Relaxed structures from a DFT study of a Si dangling bond (backed by two O and one Si) near the interface of SiO2 on Si(110)

They can include metastable forms and reference structures, such as a clean host or a free molecule. Learned potentials proposed many of the starting structures, and made any amorphous part.

A reaction's end (H6O73Si152, charge -1, net moment 1 μB), relaxed in r2SCAN:
231
Lattice="10.8886 0 0 0 11.5491 0 -0.1241 0.8352 31.0585" pbc="T T T"
Si 1.487 0.292 0.631
Si 7.913 2.132 0.638
Si 1.515 4.081 0.552
Si 2.858 6.027 0.697
Si 7.946 6.053 0.65
Si 1.424 7.874 0.689
Si 2.712 9.844 0.719
Si 6.616 0.18 0.843
Si 2.893 2.176 0.779
Si 8.058 9.897 0.828
Si 6.657 4.105 0.858
Si 6.675 8.008 0.872
Si 9.492 2.173 2.439
Si 0.02 4.088 2.446
Si 0.002 0.27 2.506
Si 9.508 6.011 2.458
Si 10.871 7.929 2.561
Si 9.532 9.88 2.636
Si 4.063 6.013 2.71
Si 3.984 9.856 2.704
Si 5.337 0.221 2.774
Si 4.04 2.178 2.798
Si 5.39 4.089 2.794
Si 5.374 7.965 2.79
Si 1.289 0.255 4.513
Si 8.179 2.169 4.458
Si 1.283 4.101 4.481
Si 8.181 6.015 4.468
Si 1.293 7.937 4.532
Si 6.814 0.246 4.583
Si 2.629 2.179 4.629
Si 6.832 4.095 4.604
Si 2.648 6.017 4.568
Si 6.825 7.946 4.609
Si 2.629 9.869 4.591
Si 8.174 9.874 4.571
Si 9.503 2.179 6.42
Si 10.852 4.106 6.434
Si 9.498 6.032 6.434
Si 5.427 0.26 6.487
Si 10.857 0.255 6.463
Si 4.061 2.189 6.496
Si 5.435 4.106 6.497
Si 4.062 6.029 6.463
Si 10.856 7.948 6.471
Si 5.428 7.952 6.503
Si 4.06 9.884 6.473
Si 9.509 9.88 6.499
Si 1.359 0.268 8.375
Si 6.787 0.271 8.402
Si 2.71 2.195 8.412
Si 8.145 2.191 8.355
Si 1.351 4.121 8.352
Si 6.79 4.118 8.408
Si 2.715 6.039 8.39
Si 8.138 6.044 8.37
Si 1.36 7.967 8.373
Si 6.783 7.97 8.425
Si 2.719 9.89 8.409
Si 8.141 9.891 8.413
Si 5.44 0.279 10.327
Si 4.078 2.207 10.326
Si 9.53 2.204 10.266
Si -0.01 4.135 10.277
Si 5.439 4.13 10.329
Si 4.084 6.057 10.31
Si 9.521 6.063 10.282
Si 0.002 7.978 10.294
Si 4.084 9.905 10.336
Si 9.531 9.901 10.311
Si -0.002 11.823 10.299
Si 5.443 7.98 10.359
Si 2.696 2.217 12.225
Si 8.174 2.212 12.191
Si 6.824 4.146 12.229
Si 1.357 4.157 12.198
Si 2.727 6.073 12.226
Si 8.181 6.074 12.226
Si 1.363 7.996 12.213
Si 8.192 9.911 12.25
Si 1.358 11.832 12.227
Si 6.825 11.832 12.228
Si 6.82 8.004 12.278
Si 2.727 9.912 12.264
Si 4.091 2.211 14.108
Si 9.554 2.222 14.092
Si 5.44 4.132 14.131
Si 0.005 4.153 14.123
Si 4.13 6.095 14.124
Si 5.444 11.859 14.131
Si 9.542 6.093 14.151
Si 0.044 8.006 14.158
Si 5.465 8.022 14.219
Si 4.084 9.934 14.21
Si 9.538 9.919 14.192
Si 0.008 11.844 14.156
Si 8.234 2.235 16.018
Si 1.493 4.138 15.951
Si 6.796 4.115 16.041
Si 2.779 6.08 16.03
Si 8.093 6.056 16.024
Si 2.804 2.195 16.059
Si 1.413 8.001 16.089
Si 8.096 9.979 16.08
Si 1.364 11.878 16.086
Si 6.788 11.908 16.052
Si 6.753 8.026 16.211
Si 2.735 9.942 16.168
H 9.647 8.027 16.309
Si 10.454 8.017 17.594
Si 9.664 2.357 17.91
Si 0.22 4.198 17.861
Si 9.511 5.883 17.858
Si 4.132 2.21 18.015
Si 5.484 4.122 18.004
Si 4.068 5.999 17.981
Si 9.424 10.1 17.999
Si 5.48 11.835 18.011
Si 0.013 11.89 18.029
Si 5.31 7.964 18.154
Si 4.028 10.005 18.169
O 8.631 2.745 19.146
H 3.221 2.232 19.2
O 8.652 5.49 19.214
O 1.038 4.344 19.303
O 3.146 5.938 19.347
O 6.403 4.126 19.388
O 8.587 10.178 19.416
O 0.933 11.704 19.388
O 6.448 11.749 19.351
O 6.114 7.688 19.594
O 3.167 10.316 19.562
Si 7.979 4.107 19.735
Si 1.906 5.378 20.205
Si 1.766 10.664 20.312
Si 7.436 10.89 20.289
O 1.007 9.25 20.529
Si 0.009 7.946 20.618
O 1.017 6.643 20.678
Si 6.119 8.2 21.117
O 6.665 9.724 21.111
O 8.265 4.052 21.303
O 8.069 11.919 21.363
O 2.444 4.588 21.505
O 4.636 8.228 21.793
O 1.902 11.382 21.754
O 6.981 7.208 22.089
O 2.98 2.106 22.318
O 4.887 3.951 22.372
Si 3.283 3.686 22.522
Si 8.694 4.568 22.749
O 6.541 1.992 22.837
O 9.169 6.126 22.802
Si 7.649 0.827 22.852
Si 2.022 0.948 22.92
O 9.93 3.696 23.29
Si 8.1 7.259 23.274
O 0.635 1.625 23.418
Si 6.027 3.409 23.402
Si 4.446 8.325 23.398
O 8.417 8.853 23.46
O 7.318 4.37 23.607
O 6.972 11.136 23.603
O 8.954 1.276 23.665
O 3.214 9.281 23.775
Si 10.175 2.264 24.008
O 4.093 6.849 23.996
O 2.875 4.012 24.067
O 5.822 8.88 24.063
Si 7.222 9.684 24.22
O 2.661 11.777 24.232
O 0.78 10.058 24.598
H 0.354 9.209 24.731
O 7.82 6.829 24.836
Si 2.377 10.265 24.754
O 5.296 3.277 24.85
Si 3.839 3.782 25.357
Si 3.571 6.689 25.527
O 10.146 2.52 25.614
O 1.968 6.961 25.612
O 7.604 9.896 25.776
O 10.267 7.148 25.929
O 9.063 4.864 26.133
O 3.94 5.222 26.1
Si 8.79 6.459 26.083
O 3.219 2.661 26.322
O 2.846 10.024 26.292
H 6.704 12.235 26.31
O 4.332 7.832 26.367
Si 0.791 7.011 26.719
Si 9.455 3.425 26.767
Si 6.773 10.859 26.8
O 5.298 10.258 26.945
Si 4.053 9.266 27.067
O 8.114 2.779 27.415
O 8.106 7.016 27.432
O 1.341 1.278 27.594
O 0.887 5.717 27.652
O 1.011 8.273 27.69
Si 2.621 2.246 27.752
O 10.452 3.578 28.035
O 7.46 10.815 28.261
O 9.839 11.985 28.364
O 2.157 3.594 28.527
O 9.679 9.383 28.507
O 3.718 1.443 28.632
Si 0.786 4.446 28.627
O 3.845 8.892 28.629
O 7.34 4.927 28.701
O 5.905 2.802 28.849
Si 7.424 3.329 28.779
Si 7.385 6.526 28.789
Si 0.516 12.089 28.77
O 5.878 7.122 28.857
Si 0.353 9.144 28.867
O 1.099 10.582 28.926
Si 8.918 10.758 28.908
Si 4.738 7.978 29.638
Si 4.787 2.018 29.705
O 8.279 2.891 30.095
O 8.267 6.953 30.09
O 0.647 1.298 30.194
O 0.553 4.875 30.164
O 0.474 8.467 30.323
O 3.735 6.982 30.428
O 8.848 10.835 30.512
O 5.516 0.853 30.552
H 3.521 10.679 30.628
O 3.99 2.999 30.711
O 5.504 8.971 30.651
H 5.576 5.001 30.782

A reaction's end (H6O73Si152, charge -1, net moment 1 μB), relaxed in HSE06:
231
Lattice="10.8886 0 0 0 11.5491 0 -0.1241 0.8352 31.0585" pbc="T T T"
Si 1.513 4.072 0.557
Si 1.496 0.291 0.652
Si 7.913 2.139 0.66
Si 2.854 6.024 0.7
Si 7.942 6.059 0.665
Si 1.425 7.876 0.701
Si 2.714 9.842 0.748
Si 2.898 2.176 0.799
Si 8.047 9.906 0.829
Si 6.608 0.192 0.857
Si 6.657 4.11 0.879
Si 6.669 8.011 0.883
Si -0.004 0.269 2.515
Si 9.489 2.173 2.458
Si 0.014 4.088 2.45
Si 9.503 6.011 2.468
Si 10.864 7.929 2.57
Si 9.525 9.881 2.635
Si 4.055 6.013 2.717
Si 3.981 9.856 2.728
Si 5.331 0.222 2.789
Si 4.043 2.181 2.814
Si 5.386 4.093 2.81
Si 5.366 7.965 2.799
Si 1.28 0.255 4.521
Si 8.171 2.169 4.468
Si 1.274 4.101 4.484
Si 8.175 6.015 4.473
Si 1.284 7.937 4.544
Si 6.809 0.244 4.592
Si 2.619 2.179 4.635
Si 6.826 4.096 4.617
Si 2.638 6.016 4.573
Si 6.818 7.943 4.614
Si 2.619 9.869 4.605
Si 8.168 9.872 4.57
Si 9.492 2.177 6.426
Si 10.839 4.104 6.433
Si 9.489 6.03 6.433
Si 5.415 0.257 6.49
Si 10.844 0.253 6.465
Si 4.051 2.187 6.499
Si 5.422 4.105 6.502
Si 4.051 6.028 6.465
Si 10.845 7.946 6.482
Si 5.416 7.951 6.504
Si 4.05 9.882 6.482
Si 9.499 9.877 6.497
Si 1.337 4.118 8.349
Si 1.345 0.266 8.374
Si 6.773 0.267 8.402
Si 2.696 2.192 8.409
Si 8.13 2.189 8.355
Si 6.776 4.117 8.41
Si 2.701 6.037 8.388
Si 8.126 6.042 8.361
Si 1.346 7.964 8.386
Si 6.77 7.967 8.422
Si 2.704 9.888 8.411
Si 8.128 9.888 8.406
Si 4.063 2.204 10.319
Si 9.513 2.202 10.262
Si -0.025 4.13 10.27
Si 5.42 4.126 10.325
Si 4.068 6.055 10.304
Si 9.511 6.06 10.265
Si -0.012 7.976 10.311
Si 5.424 7.977 10.35
Si 4.067 9.902 10.333
Si 9.52 9.9 10.301
Si -0.017 11.824 10.296
Si 5.42 11.825 10.322
Si 2.69 2.213 12.221
Si 8.153 2.209 12.184
Si 6.802 4.144 12.221
Si 1.344 4.151 12.188
Si 2.709 6.068 12.218
Si 8.158 6.069 12.19
Si 1.35 7.994 12.239
Si 8.171 9.91 12.224
Si 1.345 11.832 12.22
Si 6.804 11.828 12.218
Si 6.801 8.001 12.262
Si 2.711 9.913 12.26
Si 4.091 2.209 14.103
Si 9.543 2.216 14.075
Si -0.009 4.149 14.107
Si 5.428 4.139 14.13
Si 4.104 6.097 14.114
Si 9.521 6.086 14.099
Si -0.005 11.838 14.147
Si 5.437 11.846 14.131
Si -0.003 8 14.172
Si 5.436 8.021 14.196
Si 4.059 9.93 14.204
Si 9.518 9.915 14.153
Si 1.485 4.134 15.928
Si 2.795 2.191 16.042
Si 8.232 2.226 16.003
Si 6.813 4.122 16.021
Si 2.737 6.095 16.008
Si 8.093 6.083 15.961
Si 8.097 9.933 16.034
Si 6.804 11.881 16.037
Si 1.32 7.996 16.133
Si 1.347 11.876 16.08
Si 6.724 8.017 16.178
Si 2.689 9.925 16.152
Si 0.196 4.219 17.823
Si 9.521 5.96 17.777
Si 9.659 2.357 17.895
Si 4.054 5.997 17.941
Si 9.435 9.993 17.934
Si 4.149 2.208 17.978
Si 5.488 4.13 17.97
Si 10.692 7.988 17.974
Si -0.026 11.85 18.01
Si 5.475 11.816 17.978
Si 5.293 7.96 18.141
Si 4.001 10.001 18.138
O 8.63 2.784 19.118
O 8.622 5.532 19.103
H 3.252 2.228 19.171
O 1.011 4.362 19.268
O 3.137 5.921 19.306
O 8.556 10.124 19.333
O 6.433 11.713 19.318
O 6.401 4.15 19.353
O 0.874 11.644 19.378
O 3.14 10.32 19.526
O 6.082 7.684 19.585
Si 7.982 4.159 19.677
Si 1.922 5.342 20.182
Si 7.442 10.858 20.234
Si 0.3 7.939 20.252
Si 1.772 10.686 20.326
O 1.074 6.593 20.749
O 1.066 9.291 20.715
H 9.875 7.943 20.922
Si 6.118 8.195 21.108
O 6.686 9.706 21.083
O 8.294 4.146 21.239
O 8.084 11.896 21.295
O 2.485 4.522 21.447
O 1.937 11.468 21.724
O 4.643 8.239 21.792
O 6.984 7.215 22.088
O 4.93 3.961 22.344
O 3.057 2.106 22.358
Si 3.333 3.689 22.506
Si 8.714 4.598 22.706
Si 7.689 0.824 22.785
O 6.595 2.002 22.79
O 9.178 6.155 22.802
Si 2.056 0.978 22.931
O 9.939 3.707 23.237
Si 8.096 7.265 23.282
O 0.681 1.68 23.424
Si 6.065 3.407 23.367
Si 4.454 8.344 23.394
O 8.421 8.855 23.455
O 9.011 1.267 23.572
O 7.345 4.376 23.565
O 7.01 11.15 23.558
O 3.226 9.3 23.766
Si 10.188 2.285 23.968
O 2.923 4.052 24.041
O 4.097 6.875 23.996
O 5.832 8.907 24.045
Si 7.234 9.706 24.196
O 2.667 11.783 24.239
H 0.402 9.184 24.608
O 0.801 10.053 24.621
O 5.327 3.271 24.813
O 7.829 6.838 24.843
Si 2.395 10.272 24.756
Si 3.88 3.793 25.33
Si 3.59 6.695 25.527
O 10.103 2.534 25.573
O 1.987 6.948 25.64
O 7.606 9.932 25.749
O 10.277 7.134 25.943
O 9.047 4.87 26.139
O 3.989 5.228 26.077
Si 8.794 6.464 26.093
O 3.244 2.679 26.295
O 2.884 10.03 26.286
H 6.671 12.252 26.287
O 4.35 7.835 26.366
Si 0.8 7.021 26.734
Si 9.454 3.431 26.755
Si 6.781 10.882 26.785
O 5.326 10.249 26.969
Si 4.077 9.265 27.07
O 8.132 2.786 27.441
O 8.111 7.021 27.442
O 1.379 1.287 27.602
Si 2.652 2.267 27.73
O 0.89 5.749 27.692
O 1.009 8.293 27.69
O 10.484 3.583 27.994
O 7.5 10.863 28.227
O 9.878 12.005 28.386
O 2.18 3.616 28.492
O 9.694 9.41 28.527
O 3.756 1.481 28.611
Si 0.802 4.447 28.619
O 3.861 8.882 28.627
O 7.367 4.936 28.722
Si 7.448 3.342 28.805
Si 7.395 6.532 28.803
Si 0.555 12.098 28.779
O 5.928 2.827 28.887
O 5.884 7.112 28.874
Si 0.367 9.162 28.874
O 1.125 10.591 28.933
Si 8.937 10.788 28.909
Si 4.742 7.971 29.646
Si 4.796 2.041 29.714
O 8.294 2.908 30.125
O 8.265 6.962 30.109
O 0.691 1.298 30.204
O 0.567 4.837 30.166
O 0.489 8.487 30.329
O 3.733 6.986 30.438
O 8.819 10.859 30.508
O 5.511 0.874 30.568
O 3.977 3.004 30.717
O 5.505 8.961 30.66
H 3.529 10.677 30.662
H 5.576 4.999 30.803

A reaction's end (H6O73Si152, charge -1, net moment 1 μB), relaxed in HSE06:
231
Lattice="10.8886 0 0 0 11.5491 0 -0.1241 0.8352 31.0585" pbc="T T T"
Si 1.515 4.074 0.569
Si 1.493 0.287 0.663
Si 7.913 2.136 0.667
Si 2.857 6.024 0.71
Si 7.942 6.054 0.668
Si 1.426 7.872 0.709
Si 2.895 2.174 0.806
Si 2.714 9.839 0.753
Si 8.045 9.9 0.842
Si 6.609 0.188 0.867
Si 6.657 4.106 0.885
Si 6.668 8.007 0.889
Si -0.002 0.268 2.526
Si 9.493 2.173 2.462
Si 0.017 4.089 2.459
Si 9.505 6.011 2.473
Si 10.866 7.928 2.574
Si 9.528 9.88 2.644
Si 4.061 6.012 2.724
Si 3.985 9.855 2.732
Si 5.334 0.221 2.797
Si 4.044 2.18 2.819
Si 5.39 4.091 2.817
Si 5.37 7.964 2.807
Si 1.288 0.255 4.527
Si 8.178 2.17 4.473
Si 1.28 4.103 4.491
Si 8.181 6.015 4.479
Si 1.291 7.938 4.541
Si 6.816 0.246 4.597
Si 2.625 2.18 4.641
Si 6.833 4.096 4.62
Si 2.644 6.017 4.578
Si 6.826 7.945 4.62
Si 2.625 9.87 4.609
Si 8.174 9.873 4.579
Si 9.503 2.18 6.429
Si 10.85 4.108 6.44
Si 9.498 6.033 6.44
Si 5.425 0.262 6.494
Si 10.855 0.256 6.471
Si 4.061 2.191 6.502
Si 5.432 4.108 6.505
Si 4.062 6.031 6.468
Si 10.854 7.949 6.476
Si 5.427 7.954 6.511
Si 4.061 9.885 6.483
Si 9.509 9.88 6.504
Si 1.361 0.27 8.377
Si 6.788 0.274 8.404
Si 2.71 2.198 8.414
Si 8.144 2.194 8.358
Si 1.352 4.124 8.353
Si 6.79 4.121 8.41
Si 2.715 6.043 8.391
Si 8.138 6.047 8.371
Si 1.362 7.97 8.371
Si 6.784 7.973 8.428
Si 2.719 9.892 8.413
Si 8.139 9.894 8.413
Si -0.001 0.279 10.296
Si 5.44 0.284 10.325
Si 4.08 2.212 10.321
Si 9.532 2.209 10.263
Si -0.009 4.14 10.273
Si 5.439 4.134 10.325
Si 4.086 6.062 10.306
Si 9.524 6.067 10.276
Si 0.002 7.983 10.285
Si 4.087 9.91 10.335
Si 9.533 9.906 10.306
Si 5.444 7.984 10.359
Si 2.696 2.223 12.215
Si 8.175 2.219 12.183
Si 1.359 4.163 12.19
Si 6.827 4.152 12.218
Si 2.728 6.079 12.217
Si 8.183 6.079 12.215
Si 1.367 8.002 12.197
Si 8.194 9.918 12.241
Si 1.362 11.836 12.218
Si 6.828 11.838 12.219
Si 6.825 8.009 12.272
Si 2.73 9.918 12.257
Si 4.094 2.217 14.092
Si 9.557 2.227 14.079
Si 5.441 4.138 14.114
Si 0.007 4.158 14.112
Si 4.134 6.102 14.111
Si 9.546 6.099 14.134
Si 0.045 8.013 14.134
Si 0.01 11.849 14.141
Si 5.447 11.865 14.118
Si 5.469 8.027 14.21
Si 4.09 9.939 14.197
Si 9.54 9.925 14.178
Si 1.5 4.142 15.933
Si 2.809 2.199 16.04
Si 8.236 2.24 16.001
Si 6.805 4.122 16.014
Si 2.781 6.086 16.012
Si 8.101 6.064 16.004
Si 6.792 11.91 16.035
Si 1.415 8.007 16.056
Si 2.735 9.948 16.148
Si 8.099 9.981 16.064
Si 1.368 11.883 16.066
Si 6.756 8.029 16.203
H 9.603 8.034 16.234
Si 10.43 8.028 17.506
Si 0.228 4.207 17.843
Si 9.52 5.89 17.838
Si 9.672 2.366 17.888
Si 4.146 2.211 17.988
Si 5.494 4.123 17.97
Si 4.072 5.997 17.962
Si 9.428 10.104 17.982
Si 5.482 11.83 17.991
Si 0.016 11.896 18.006
Si 5.305 7.964 18.145
Si 4.022 10.007 18.15
O 8.652 2.757 19.128
H 3.238 2.241 19.172
O 8.66 5.496 19.188
O 6.418 4.127 19.347
O 1.039 4.353 19.285
O 3.158 5.917 19.328
O 6.448 11.731 19.328
O 8.597 10.185 19.399
O 0.931 11.707 19.364
O 3.159 10.322 19.539
O 6.094 7.689 19.59
Si 7.988 4.115 19.707
Si 1.913 5.378 20.187
Si 1.758 10.667 20.289
Si 7.439 10.883 20.27
O 1 9.253 20.493
O 1.038 6.653 20.652
Si 0.022 7.947 20.68
Si 6.122 8.198 21.113
O 6.678 9.714 21.09
O 8.257 4.065 21.276
O 8.055 11.916 21.349
O 2.44 4.591 21.493
O 1.877 11.378 21.735
O 4.647 8.233 21.8
O 6.985 7.211 22.086
O 2.936 2.104 22.294
O 4.867 3.918 22.357
Si 3.263 3.674 22.507
Si 8.673 4.558 22.731
Si 7.638 0.81 22.841
O 6.533 1.975 22.835
O 9.156 6.111 22.801
Si 1.993 0.94 22.904
O 9.895 3.672 23.275
Si 8.097 7.249 23.277
O 0.609 1.611 23.416
Si 6.01 3.391 23.386
Si 4.452 8.327 23.402
O 8.419 8.84 23.464
O 7.292 4.363 23.576
O 6.962 11.115 23.582
O 8.939 1.251 23.661
O 3.235 9.299 23.773
Si 10.148 2.249 24.003
O 4.069 6.861 23.996
O 2.867 3.997 24.054
O 5.833 8.859 24.07
Si 7.225 9.674 24.215
O 2.647 11.779 24.212
O 0.799 10.043 24.607
O 5.284 3.268 24.835
O 7.83 6.82 24.84
H 0.377 9.204 24.787
Si 2.392 10.271 24.753
Si 3.831 3.775 25.343
Si 3.56 6.688 25.527
O 10.115 2.516 25.607
O 1.959 6.952 25.633
O 7.613 9.908 25.763
O 10.264 7.132 25.956
O 9.048 4.857 26.145
O 3.934 5.217 26.077
Si 8.784 6.45 26.097
O 3.213 2.663 26.317
O 2.875 10.033 26.286
H 6.685 12.234 26.298
O 4.323 7.822 26.37
Si 0.787 7.012 26.744
Si 9.451 3.422 26.774
Si 6.782 10.861 26.792
O 5.321 10.234 26.954
Si 4.066 9.259 27.068
O 8.124 2.78 27.449
O 8.096 7.007 27.442
O 1.359 1.277 27.624
O 0.891 5.737 27.695
O 1.002 8.286 27.697
Si 2.633 2.254 27.756
O 10.47 3.585 28.02
O 7.485 10.834 28.242
O 9.861 11.988 28.397
O 2.167 3.604 28.52
O 9.687 9.393 28.538
O 3.742 1.468 28.632
Si 0.794 4.445 28.637
O 3.859 8.885 28.629
O 7.35 4.928 28.727
Si 7.437 3.334 28.812
Si 7.383 6.524 28.807
Si 0.536 12.087 28.798
O 5.919 2.813 28.888
O 5.875 7.111 28.876
Si 0.36 9.149 28.886
O 1.112 10.581 28.947
Si 8.925 10.769 28.922
Si 4.738 7.973 29.65
Si 4.791 2.031 29.725
O 8.286 2.904 30.13
O 8.258 6.954 30.109
O 0.669 1.287 30.222
O 0.562 4.848 30.18
O 0.489 8.472 30.338
O 3.728 6.988 30.441
O 8.815 10.843 30.52
O 5.51 0.868 30.578
O 3.978 3.001 30.726
O 5.504 8.96 30.665
H 3.525 10.676 30.664
H 5.576 4.996 30.809
